Simulation summary

a-InGaZnO<sub>4</sub> (6.9 OH/nm²), C atom (in C6H18N3Ti; bonded to 3 H and N; one of 6 alike) of the adsorbed product of the step O-H* + Ti(NMe2)4 → O-Ti(NMe2)3* + HNMe2, coverage 0.86 per nm²
functional: HSE06 ΔSCF on r²SCAN+rVV10 geometries
remark: not checked against measurements; one small patch, and a learned potential made the glass; the surface is metastable, as it has a lower form; the product may have lower forms
core-level C 1s binding-energy shift (relative to C bonded to 3 H and N in gaseous Ti(NMe2)4): -0.62 eV

zincite (zinc(II) oxide), H<sub>i</sub>-N<sub>O</sub> associate, charge +1, spin 1/2, about Cs symmetry, nucleus: O with 4 Zn at 1.91 to 2.00 Å, 3.23 Å from the atom with the most spin, mean of 2 alike
functional: PBEsol on HSE06 geometries
isotropic ¹⁷O hyperfine coupling a: -1.31 MHz
axial ¹⁷O hyperfine coupling b (A∥ = a + 2b): -5.05 MHz
quadrupole coupling eQVzz/h of ¹⁷O: -0.72 MHz
net spin on the atom (in its Voronoi cell): 0.029 electrons

Ru(0001) with 1 ML of H in fcc sites, N atom (in C7H20NSi, which has no bond to the surface; bonded to H, 2 C and Si) of reacted SiMe3(NEt2) (turned into C7H20NSi (with H from the slab, with no bond to the surface)), coverage 0.99 per nm²
functional: r²SCAN+rVV10
remark: other products may be lower
bond length N-H: 1.05 Å
bond length N-C: 1.51 Å
bond length N-Si: 1.88 Å
height above the adsorbate-free surface's top heavy atom: 3.5 Å

the gas-phase dissociation Nb(NH2)3⁺ → Nb(NH2)2 + NH2⁺
functional: ωB97M-V//ωB97X-D3(BJ)
remark: not checked against measurements
dissociation energy at 0 K: 9.24 eV

4H-silicon carbide, Ir<sub>Si</sub>, in its lowest form at each charge
functional: DD-r²SCAN
remark: not checked against measurements
lowest principal value of the elastic dipole (positive if it expands the crystal) (charge -1, Fermi level at the valence band top): 4.8 eV
middle principal value of the elastic dipole (positive if it expands the crystal) (charge -1, Fermi level at the valence band top): 10.5 eV
highest principal value of the elastic dipole (positive if it expands the crystal) (charge -1, Fermi level at the valence band top): 15.7 eV

amorphous oxide with a metal composition of In:Ga:Zn = 1:1:2, O atom (bonded to 1 In and 3 Zn; 3.96 Å from the defect) at interstitial H (charge -1; as a hydroxyl; nearest metals Ga at 2.5 Å, In at 2.7 Å, Ga at 2.8 Å, In at 3.0 Å and Zn at 3.1 Å)
functional: r2SCAN meta-GGA
remark: such values missed their lab check; a learned potential made the glass; the structure isn't a minimum in HSE06; metals trap two of the electrons, and in HSE06 such forms are almost never as stable as charge +1; includes a lasting rearrangement of the glass
quadrupole coupling C_Q of ¹⁷O: 0.81 MHz
field-gradient asymmetry η: 0.16

Ge(100) slab with Cl surface coverage of 4.7 atoms per square nanometre, built from the bare p(2×2) surface with buckled dimers, reaction Cl(g) → Cl(surface), 1.28 nm² cell
functional: RPBE//r²SCAN+rVV10
remark: r2SCAN+rVV10 missed its lab check on metals
mean reaction energy (from zero up to this coverage): -3.06 eV

rutile TiO2 with 2 La for Ti and 1 W for Ti in 8 formula units, lowest arrangement found, stress-free, space group P1, the ideal rutile cell's axes a ≤ b
functional: PBEsol on r²SCAN+rVV10 geometries
remark: not checked against measurements; the rutile cell is partly reconstructed
mean Born effective charge of La along a: 4.51 e
mean Born effective charge of La along b: 4.46 e
mean Born effective charge of La along c: 5.00 e
mean Born effective charge of Ti along a: 4.90 e
mean Born effective charge of Ti along b: 4.72 e
mean Born effective charge of Ti along c: 4.97 e

OH adsorbed on hydroxylated bixbyite Y2O3(111), with 3.1 bridging OH per nm², coverage 0.52 per nm², intact
functional: r²SCAN+rVV10
remark: the gap nearly closes, so it's sensitive to the cell and method
net Bader charge on the adsorbate: -0.81 e
vacuum level shift on adsorption: 0.05 eV
magnitude of the adsorbate's Hirshfeld spin moment: 0.00 μB

F in the Σ5 (001) twist grain boundary of BCC Mo, one solute atom per 0.99 nm²
functional: r2SCAN meta-GGA
remark: this method missed its lab check
segregation energy from a substitutional site in bulk Mo (negative if bound) (most stable site): -2.46 eV

single WS<sub>2</sub> sheet placed on a single polar sheet of CuBiP<sub>2</sub>S<sub>6</sub>, 2×2 on 1×1 cells, the polar layer strained to fit, as the polar layer's dipole switches from away from WS2 to toward it
functional: HSE06 on r²SCAN+rVV10 geometries
remark: not checked against measurements
change in the mean electrostatic potential at WS2's atoms relative to the polar layer's: 0.287 V

gas-phase dissociation ZnEt(OSiH3)⁺ → Zn(OSiH3) + C2H5⁺
functional: ωB97M-V//ωB97X-D3(BJ)
remark: not checked against measurements
dissociation energy at 0 K: 1.54 eV

hydroxylated m-ZrO<sub>2</sub>(-111) slab carrying 4.5 bridging OH per nm², reaction O-H* + MoCl5 → O-MoCl4* + HCl at a full inhibitor layer of bis(dimethylamino)dimethylsilane (bound by SiMe2(NMe2)2 + H* → SiC4H12N* + C2H7N; 2.3 per nm²), less one molecule per cell,, 1.33 nm² cell
functional: r²SCAN+rVV10
Bader charge of the reacting O atom at the transition state: -1.00 e
Bader charge of the reacting H atom at the transition state: 0.51 e
Bader charge of the reacting Mo atom at the transition state: 2.23 e
Bader charge of the reacting Cl atom at the transition state: -0.52 e

transition state for diffusion of H into the Si-terminated MnP-type RhSi(011) surface, axes b < a < c, 1.3 H atoms/nm², between its most stable site up to 2.15 Å deep and that 2.15 to 4.3 Å deep
functional: rev-vdW-DF2
largest displacement of a host atom: 0.25 Å
strain energy of the host lattice: 0.34 eV

SiH<sub>2</sub>I<sub>2</sub> on Si(111) terminated by one CH<sub>3</sub> group per surface Si atom, coverage 0.87 per nm², intact
functional: RPBE-D3//r²SCAN+rVV10
remark: not checked against measurements
adsorption energy (negative if bound): -0.33 eV

gas-phase ion-pair formation e⁻ + 2-C4F8 → CF3CFCF⁺ (rearranged) + CF3⁻ + e⁻, parent molecule: (E)-octafluoro-2-butene
functional: B2GP-PLYP-D3(BJ)//ωB97X-D3(BJ)
remark: not checked against measurements
thermochemical threshold energy at 0 K: 10.06 eV

heavily doped SiGe (F-43m) with 3.12% substitution of Ge by Sn ([Sn] = 7.3×10²⁰ cm⁻³), ordered alloy, periodic array of neutral dopants, at the undoped r2SCAN lattice, no spin-orbit coupling
functional: LAK on r²SCAN geometries
remark: not checked against measurements
shift of the valence band edge on doping (aligned at the host's cores): 0.026 eV
spectral weight kept by the valence band edge: 99 %
share of the valence band edge on Sn: 3.3 %
shift of the conduction band edge on doping (aligned at the host's cores): 0.002 eV
spectral weight kept by the conduction band edge: 99 %
share of the conduction band edge on Sn: 1.8 %

the gas-phase ion-pair formation e⁻ + MoO2Cl(OtBu) → MoO2Cl⁻ + OtBu⁺ (rearranged) + e⁻
functional: B2GP-PLYP-D3(BJ)//ωB97X-D3(BJ)
remark: not checked against measurements; a ground state's spin is unsure
thermochemical threshold energy at 0 K: 8.15 eV

CH2C adsorbed on Ir(111)
functional: optB88-vdW//rev-vdW-DF2
remark: the same calculation in rev-vdW-DF2 missed its lab check
formation energy (against CH4(g) and H2(g)): 1.43 eV

gaseous GeMe2(OH)2, name: dihydroxydimethylgermane
functional: ωB97X-D3(BJ)
Hirshfeld charge on the Ge atom: 0.52 e
Hirshfeld charge on each methyl ligand: -0.05 e
Hirshfeld charge on each hydroxo ligand: -0.20 e

clean copper (111) surface, tricarbonyl(trimethylenemethane)ruthenium adsorbed on a full inhibitor layer of benzotriazole (bound by benzotriazole → C6H4N3* + ½ H2; 4.7 per nm²), 1.48 nm² cell
functional: r²SCAN+rVV10
remark: not checked against measurements
molecular adsorption energy (negative if bound): -0.46 eV

heavily doped GaAs (F-43m) with 3.7% substitution of Ga by Si ([Si] = 8.1×10²⁰ cm⁻³), periodic array of neutral dopants, at the undoped r2SCAN lattice, no spin-orbit coupling
functional: TASK on r²SCAN geometries
remark: the same calculation in HSE06 missed its lab check; the sampled k-points may miss some valleys
Fermi level above the valence band edge: 2.127 eV
rise of the absorption edge: 0.654 eV
optical effective mass of the electrons: 0.214 m_e
unscreened plasma energy: 2.29 eV

gaseous ZnEtF, name: ethylfluorozinc
functional: r²SCAN-D4//ωB97X-D3(BJ)
remark: not checked against measurements
adiabatic ionization energy: 9.63 eV

niobium mononitride in Fm-3m, #225, in tension along [111], other stresses relaxed
functional: r2SCAN meta-GGA
remark: in r2SCAN the structure is unstable, or nearly so, even before it's strained
true tensile stress (at 45% tensile strain): 99.4 GPa
true tensile stress (at 47.5% tensile strain): 100.8 GPa
true tensile stress (at 50% tensile strain): 101.4 GPa
true tensile stress (at 52.5% tensile strain): 101.4 GPa
true tensile stress (at 55% tensile strain): 101.1 GPa
true tensile stress (at 57.5% tensile strain): 100.2 GPa